We ran TASK on an O vacancy near the interface of orthorhombic Hf0.5Zr0.5O2(100) on amorphous SiO2 (1.9 Å into the amorphous SiO2 from interface 1, at a site bonded to 2 Si) (remark: one site in one model; a metastable level in HSE06; the same calculation in HSE06 missed its lab check) and found that its (+1/0) charge transition level above the VBM of orthorhombic Hf$_{0.5}$Zr$_{0.5}$O$_{2}$ is 0.24 eV.